r2SCAN+SOC predicts that the point defect Pd_Ag (site 1 of 2) in Ba2Ag [P31m] (site fraction 1/9) has an electronic density of states near the Fermi level (within about 0.4 eV) of 1.071 states/eV per atom. PBEsol gives the point defect C_i^× in Ta3MoC2 [P3m1] (simulation box of 24 atoms) an electronic density of states near the Fermi level (within about 0.4 eV) of 0.353 states/eV per atom.